Calculated properties

- amorphous HfO₂ with 6.7 OH/nm², reaction Mo(C6H6)2 → Mo(C6H6)* + C6H6, 1.19 nm² cell: rev-vdW-DF2//r²SCAN+rVV10 (remark: r2SCAN+rVV10 missed its lab check on barriers; a lower path may exist; one patch of a glass that a learned potential made; the saddle covers only part of the step; the saddle may be that of another motion) surface reaction barrier starting from the adsorbed state 1.61 eV
- wurtzite GaN in P6₃mc, substitutional silicon impurity at the nitrogen site, charge -1, no free-carrier scattering, 1e20 defects/cm³, 300 K, relaxation-time approximation: PBEsol (partly with r²SCAN force constants) + T-matrix and Boltzmann transport (remark: the same calculation in r2SCAN missed its lab check on dopants that give free carriers; the defect's scattering is probably a little low; the change in the bonds probably reaches beyond the atoms calculated) cut-off frequency below which phonon modes account for 50% of the lattice heat conduction 2.1 THz, phonon mean-free-path threshold below which 50% of heat conduction occurs 730 nm
- hydrogen loss from adsorbed CNH (CNH* → CN* + H*) on the Mo/Si-terminated (110) slab of tetragonal MoSi₂: RPBE//rev-vdW-DF2 (remark: not checked against measurements) ΔE_rxn (species adsorbed separately) 0.44 eV
- reaction CH₃C(CH)(CH₃)NH₂* + O* → CH₃C(C)(CH₃)NH₂* + OH* on the Ru(0001) surface: harmonic transition-state theory on optB88-vdW//rev-vdW-DF2 (remark: the same calculation in rev-vdW-DF2 missed its lab check on barriers) log10 of the forward rate coefficient in s⁻¹ per surface site at 200 °C, for unit coverages of the reactants -1.2, log10 of the forward rate coefficient in s⁻¹ per surface site at 300 °C, for unit coverages of the reactants 1.4, log10 of the forward rate coefficient in s⁻¹ per surface site at 400 °C, for unit coverages of the reactants 3.1, log10 of the reverse rate coefficient in s⁻¹ per surface site at 300 °C, for unit coverages of the reacting species 2.8
- Al(Me-amd)(CH3)2 adsorbed on Rh(111), Me-amd: N,N'-dimethylacetamidinate: r²SCAN+rVV10//rev-vdW-DF2 (remark: the same calculation in rev-vdW-DF2 missed its lab check; some starts fell apart, so it may be short-lived; the slab's lower magnetic state isn't used) ΔE_ads (negative for stable adsorption) -3.02 eV, formation energy referenced to solid Al and gas-phase CH₄, NH₃ and H₂ 2.24 eV
- SiBr₄(a) → SiBr₃(a) + Br(a) on the Mo(110) facet: rev-vdW-DF2 (remark: this method missed its lab check; it probably has a faster way to split; no saddle, as the path falls straight to the products; a reactant or product has no intact minimum; further bonds break past the saddle) apparent barrier along the proposed path, referenced to the gas-phase reactant -4.01 eV
- amorphous InGaZnO4 (cooled at 3 K/ps), O atom (neighbours Ga at 1.79 Å (which has 3 O), In at 2.08 Å (6 O), Zn at 2.30 Å (5 O); 3.08 Å from the defect) at an O vacancy (charge +1; the missing O was bonded to 2 In, 1 Ga and 1 Zn; nearest metals Ga at 1.6 Å, Zn at 2.0 Å, In at 2.1 Å, In at 2.5 Å and Zn at 3.3 Å): LAK on r²SCAN geometries (remark: a learned potential made the glass; this form is never the stable one in HSE06) s-projected atomic spin population (PAW sphere) 0.002 electrons, p-orbital spin population in the atom's PAW sphere 0.072 electrons
- B-doped 4H-SiC (P6₃mc, 0.781% of Si sites substituted, 3.8×10²⁰ cm⁻³), periodic array of neutral dopants, site beside 4 C (hexagonal), at the undoped r2SCAN lattice, site symmetry 3m, no spin-orbit coupling: DFT-r2SCAN (remark: the same calculation in HSE06 missed its lab check; another form is close in energy, and other methods may prefer it) Drude effective mass for an equal density of holes in the rigid bands of the undoped host 1.19 m0, unscreened plasma energy of the undoped host in the rigid-band approximation at the same hole concentration 0.663 eV
- gaseous Si(NMe2)3(OiPr), name: tris(dimethylamino)(isopropoxy)silane: binary-encounter-Bethe (BEB) theory on Hartree-Fock orbitals with an ωB97M-V threshold (remark: not checked against measurements) electron-impact TICS at 50 eV 32.1 Å², electron-impact TICS at 70 eV 34.6 Å², electron-impact TICS at 100 eV 34.0 Å², electron-impact TICS at 200 eV 27.3 Å², electron-impact TICS at 500 eV 16.1 Å², electron-impact TICS at 1000 eV 9.81 Å²
- an O vacancy near the interface of amorphous ZrO2 on amorphous Al2O3, 4.2 Å into the amorphous ZrO2 from interface 1, at a site bonded to 3 Zr: TASK (remark: one site in one model; the same calculation in HSE06 missed its lab check) effective Hubbard correlation energy U of the defect at charge 0 0.27 eV, effective Hubbard correlation energy U of the defect at charge -1 0.10 eV
- gas-phase reaction Zr(NMe2)3(OAc) → Zr(NMe2)3 + OAc: PBE0-D3(BJ) shortest Zr-O distance to the leaving group in the reactant geometry 2.256 angstrom, longest zirconium-oxygen distance to the departing ligand in the reactant 2.303 angstrom, overall Wiberg-Mayer bond order between the leaving ligand and the rest of the complex 0.68, atoms-in-molecules (AIM) charge on the leaving ligand in the reactant -0.77 e, De to unrelaxed fragments 571 kJ mol⁻¹
- gas-phase dissociative electron attachment e⁻ + ZnEtF → ZnF + C2H5⁻: r²SCAN-D4//ωB97X-D3(BJ) (remark: not checked against measurements) thermochemical onset at 0 K 3.23 eV
- As dangling bond (backed by one As, one Ga and one In) with added OH near the interface of Al2O3 on As-terminated In0.5Ga0.5As(001), 0.9 Å into the In0.5Ga0.5As from interface 1, the upper As-terminated (001) face of In0.5Ga0.5As against Al2O3: HISS (remark: one site in one model; one charge is only metastable; a lower structure may be missing; the passivant also bonds to other atoms; the passivant doesn't stay bonded at the defect; the defect moves or rebonds away from this site; a nearby site is lower; a lower state of another sort isn't counted; the same calculation in HSE06 missed its lab check) energy of the 0/-1 transition level relative to the valence-band edge of In₀.₅Ga₀.₅As -0.19 eV
- organosilicate glass (SiCOH) with 25% of its bridges as Si-CH₂-Si (Si₃₂C₁₆O₄₈H₃₂ model), reaction Si-C + H2O → Si-OH + H-C of one molecule with one Si-C bond, at one 1.84 Å bond picked for a low transition state, with the attacked Si bonded to 2 O and 2 C, and the leaving C to 2 H and 2 Si at angles of 105°, 113° and 122° to the bond: transition-state theory on r²SCAN+rVV10 (remark: not checked against measurements; the glass is a bond-switching model; may be several orders of magnitude too high; no tunnelling or back reaction) log₁₀ k (k in s⁻¹, from the reactant complex, 25 °C) -20.9, decadic logarithm of the rate in s⁻¹, normalised per bond, with the dissolved molecules in equilibrium with 1 bar of gas at 25 °C -22.1
- gas-phase reaction BMe3(NHMe2) → BMe3 + HNMe2: a collision-limit estimate on r²SCAN-D4//PBE0-D3(BJ) (remark: not checked against measurements) log10 of an upper bound on the high-pressure rate constant in s⁻¹ at 200 °C 11.8
- the gas-phase dissociative ionization e⁻ + CuCl(NH2) → CuCl + NH2⁺ + 2 e⁻: ωB97M-V//ωB97X-D3(BJ) (remark: not checked against measurements; the double hybrid and the other functionals disagree) thermochemical onset at 0 K 13.38 eV
- single gas-phase pair of neutral He and Zr atoms, lowest electronic state found, head-on collision, by centre-of-mass energy: scalar-relativistic LDA (remark: not checked against measurements) closest-approach distance at 1000 eV 0.2556 angstrom, closest-approach distance at 3000 eV 0.1445 angstrom
- the reaction Ti(CH3)* + H* → Ti* + CH4* on N/Ti-terminated TiN(100): rev-vdW-DF2 (remark: this method puts whole depositions too far uphill) ΔE_rxn (species adsorbed separately) -0.13 eV
- hydrogen-covered silicon (001) 2×1 surface, reaction AsH3(g) + H* → AsH2* + H2(g) (exchange with a surface group; the two bonds swap partners) at a surface Si atom, 2.36 nm² cell: ωB97M-V//r²SCAN+rVV10 with a CCSD(T) cluster correction (remark: not checked against measurements) adsorption energy before reaction (negative if bound) -0.27 eV, reaction energy from separated reactants to separated products -0.39 eV, reaction energy ΔE, separated reactants → adsorbed products (before desorption) -0.42 eV, product desorption energy 0.03 eV
- W in Im-3m, Cl trapped at a vacancy, Cl next to 9 W, including the vacancy's formation, Cl taken from Cl2 gas: PBEsol on rescaled r²SCAN geometries (remark: not checked against measurements) solution energy E_sol excluding zero-point energy 3.82 eV, solution energy E_sol with r²SCAN ZPE 3.84 eV
- Bi-doped SiGe (F-43m, 3.7×10²⁰ cm⁻³, 1.56% of Ge sites substituted), ordered alloy, periodic array of neutral dopants, at the undoped r2SCAN lattice, no spin-orbit coupling: DFT-r2SCAN (remark: not checked against measurements) εF − εc for rigid undoped-host bands at matched electron concentration 0.150 eV, rigid-band density of states at the Fermi level of the undoped host at the same electron concentration 3.7e+21 per eV per cm³
- 3C-SiC in F-43m, N on C's site next to a vacancy of Si, 3C polytype, charge 0, spin 3/2, about C3v symmetry: PBEsol on HSE06 geometries (remark: such values missed their lab check; a state with opposed spins is lower; not HSE06's ground state; not corrected for spin contamination) spin-spin dipolar zero-field splitting parameter D 1011 MHz, unsigned ZFS E value (electron spin dipolar term only) 0.00 MHz
- the gas-phase reaction Zn(C2H5)(hfac) → ZnH(hfac) + C2H4, hfac: hexafluoroacetylacetonate: transition-state theory on CCSD(T)//PBE0-D3(BJ) with Lindemann falloff (remark: the same calculation in ωB97M-V missed its lab check on main-group rates) base-10 logarithm of the reaction rate constant in s⁻¹ at 300 °C in N₂ at 100 Pa -5.5
- NH₂NH* → NH₂* + NH* on the Mo/N-terminated β-Mo₂N(001) surface: harmonic transition-state theory on rev-vdW-DF2 (remark: this method missed its lab check on barriers) lg(k_fwd/s⁻¹) at 200 °C 8.1, lg(k_fwd/s⁻¹) at 300 °C 9.1, lg(k_fwd/s⁻¹) at 400 °C 9.8, log10 of the reverse rate coefficient in s⁻¹ per surface site at 300 °C, for unit coverages of the reacting species -8.1
- the gas-phase reaction SbMe2(iBu) → SbMe2 + iBu: ωB97M-V//PBE0-D3(BJ) DH_298 (bond dissociation enthalpy) 238.1 kJ mol⁻¹, reaction Gibbs energy, ΔrG, at T = 298 K and p = 1 bar 182 kJ mol⁻¹, reaction Gibbs energy, ΔrG, at T = 500 K and p = 1 bar 142 kJ mol⁻¹, reaction Gibbs energy, ΔrG, at T = 700 K and p = 1 bar 102 kJ mol⁻¹
- protonolysis reaction SiH(CH₃)₃(g) + HI(g) → SiHI(CH₃)₂(g) + CH₄(g): ωB97X-D3(BJ) change in entropy from reactants to products at 298 K and 1 bar 3.3 J/(mol K), ZPE contribution to the enthalpy of reaction 10.0 kJ mol⁻¹
- Si (Fd-3m) doped with 0.781 at.% substitutional Ge (3.9×10²⁰ cm⁻³), periodic array of neutral dopants, at the undoped r2SCAN lattice, no spin-orbit coupling: TASK on r²SCAN geometries (remark: the same calculation in HSE06 missed its lab check) calculated change in the gap between the host-like VBM and CBM on doping -0.003 eV
- reaction Al(acac)Cl2* → Al(acac)Cl* + Cl* on Al-terminated θ-CuAl2(001), acac: acetylacetonate: optB88-vdW//rev-vdW-DF2 (remark: the same calculation in rev-vdW-DF2 missed its lab check) transition-state energy referenced to the vapour-phase reactant -1.93 eV
- Ru substituting for Al at the coincidence interface of RuAl(110) with Ti(0001), one antisite atom per 1.26 nm², matched at 10:18 surface cells, rotated by 5.3°, Ti strained by -2.2% and -4.2%: DFT-r2SCAN (remark: not checked against measurements; an idealized interface, with no sites tried inside the Ti; a lower structure may exist; a lower, rearranged form isn't counted) solute binding energy at the most stable site relative to a substitutional site in bulk RuAl, negative if bound -0.53 eV
- isolated slab with 6 metal-atom layers built from bulk antipolar Pbca ZrO₂ in the (010) orientation, indexed on a 10.1 × 5.3 × 5.1 Å cell, with 2 × (O replaced by 2 F) on each face per 51 Å² cell: r²SCAN+rVV10 (remark: not checked against measurements; the k-mesh can miss a band edge) ionisation energy I (mean of top and bottom faces) 8.23 eV, EA (average of both surfaces) 3.94 eV, calculated band gap (counting any surface states) 4.30 eV
- densified a-SiO₂, one H2 molecule, at one cell's lowest site, centred 3 Å from the nearest atom of the undisturbed glass, closest contact H to O 2.84 Å: r²SCAN on r²SCAN+rVV10 geometries (remark: not checked against measurements; the glass is a bond-switching model) solution energy (relative to the free gas, negative if bound) -0.04 eV
- Bi-doped SiGe (F-43m, 2.2×10²⁰ cm⁻³, 0.926% of Ge sites substituted), ordered alloy, periodic array of neutral dopants, at the undoped r2SCAN lattice, no spin-orbit coupling: DFT-r2SCAN (remark: not checked against measurements) Fermi energy EF above the conduction-band minimum (CBM) 0.104 eV